Formula	Space group	System	Functional	Remark	Result
Sc<sub>7</sub>Ta<sub>2</sub>N<sub>7</sub>	P4/nmm	-	DFT (r2SCAN)	-	D<sub>calc</sub> 6.52 g/cc; decomposition energy (negative if stable) 36 meV atom⁻¹; cohesive energy E<sub>c</sub> 6.72 eV/atom; density of states at the Fermi energy 0.26 per eV per atom
SiSeS	P21/c	-	hybrid DFT (HSE06)	-	theoretical bandgap energy 3.51 eV
Ca<sub>3</sub>Y<sub>2</sub>O<sub>6</sub>	P-3m1	-	DFT (r2SCAN)	-	bulk modulus B 126 GPa
thulium silver chloride (TmAg3Cl6)	No. 148	(01-15) surface plane	DFT (r2SCAN)	perhaps lowered by a distortion	surface energy 0.16 J m⁻²